Computed values

ωB97M-V/SMD//B3LYP-D4 with no outer waters gives the aqueous [In(C5H7O2)(OH)(H2O)3]⁺ ion (octahedral, singlet, ligand bound by 2 carbonyl O; ligand, in any protonation state: acetylacetonate) a lowest Wiberg bond order from In to the ligand's carbonyl O of 0.37, a highest Wiberg bond order from In to the ligand's carbonyl O of 0.38, an In–OH Wiberg bond index of 0.60 and a Wiberg bond index for In–O(aqua) of 0.26.